Calculated properties

| compound | space group | functional | result |
|---|---|---|---|
| Ca₄Bi₂O₉ | P3̄c1 | r2SCANh | electronic part of the relative permittivity (εel) 3.80; lowest optical phonon frequency at Γ 65 cm^-1; maximum phonon frequency ω_max at Γ (with NAC) 633 cm^-1 |
| Sc4GaTe | Pnma | DFT (r2SCAN) | shear modulus G 43 GPa; Young's modulus 108 GPa |